monoclinic CuAl(SO4)2 (space group C2/m) / r2SCAN / energy above the ground-state hull 44 meV/atom / crystal binding energy relative to isolated atoms 4.70 eV per atom / density ρ 3.13 g/cc
orthorhombic Sr2Ag3Ga2 (space group Cmcm) / r2SCAN / ε″ (interband, 0.5 eV) 78 / ε″ (interband, 0.75 eV) 55 / ε″ (interband, 1 eV) 36 / ε″ (interband, 1.25 eV) 22 / ε″ (interband, 1.5 eV) 17 / ε″ (interband, 2 eV) 14
rhombohedral LaMgAg4Al2 (space group R-3m) / r2SCAN / mean atoms-in-molecules (AIM) basin volume for La 23.7 Å^3 / mean atoms-in-molecules (AIM) basin volume for Mg 5.7 Å^3 / mean atoms-in-molecules (AIM) basin volume for Ag 25.3 Å^3 / mean atoms-in-molecules (AIM) basin volume for Al 14.9 Å^3
tetragonal Hf5Mn4Co (space group P4/mmm) / r2SCAN / distance between the nearest hafnium and manganese atoms 2.70 Å / distance between the nearest hafnium and cobalt atoms 2.74 Å
IrAgIn4 (space group I4/mcm) / r2SCAN / electron occupation of the 5d subshell per iridium atom 8.2 / EF-referenced center of mass of the occupied Ir 5d partial DOS -2.52 eV / electron occupation of the 4d subshell per silver atom 9.7 / EF-referenced center of mass of the occupied Ag 4d partial DOS -5.39 eV / electron occupation of the 5s subshell per indium atom 1.2 / EF-referenced center of mass of the occupied In 5s partial DOS -5.49 eV
rhombohedral Sr2Al3Si (space group R-3m) / r2SCAN / spectral reflectance R(λ) at 450 nm 55 % / spectral reflectance R(λ) at 550 nm 60 % / spectral reflectance R(λ) at 633 nm 63 % / spectral reflectance R(λ) at 650 nm 64 %
monoclinic BaAgVTe3 (space group P21/m) / r²SCAN+rVV10 / total magnetic moment per atom 0.33 Bohr magnetons per atom
hexagonal Sr4Au9Ga13 (space group P-6m2) / r2SCAN / electron occupation of the 5d subshell per gold atom 9.6 / EF-referenced center of mass of the occupied Au 5d partial DOS -5.27 eV / electron occupation of the 4s subshell per gallium atom 1.3 / EF-referenced center of mass of the occupied Ga 4s partial DOS -6.22 eV / electron occupation of the 4p subshell per gallium atom 2.3 / EF-referenced center of mass of the occupied Ga 4p partial DOS -3.49 eV
rhombohedral Tl4Nd3TmS8 (space group R-3m) / r²SCAN+rVV10 / energy separation between the two highest valence bands 0.60 eV
triclinic CaLa2CoO6 (space group P-1) / r²SCAN+U shifted to the HSE06 gap / refractive index at 589 nm for light polarized at 35° to b 2.34 / principal refractive index at 589 nm (axis inclined 55° to c) 2.40 / principal refractive index at 589 nm (axis inclined 47° to c) 2.40
monoclinic C15H10O3 (space group Cc) / r²SCAN+rVV10 / energy separation between the two highest valence bands 0.01 eV
La2CuSiN (space group P21/m) / r2SCAN / mean Bader charge on lanthanum atoms 1.63 e / mean Bader charge on copper atoms -0.29 e / mean Bader charge on silicon atoms -1.27 e / mean Bader charge on nitrogen atoms -1.69 e